DFT results

carbon (C) [#227], palladium on a lattice site (Pd(C)), charge -2, spin 1, about C3v symmetry, nucleus: Pd with 12 C at 1.88 to 2.56 Å, part of the defect and with the most spin | DD-PBE0 on HSE06 geometries (remark: transition-metal guests' couplings missed their lab check; the orbital term is left out, and may be large) | Pd-105 anisotropic hf coupling b (A_parallel = a_iso + 2b) 20.4 MHz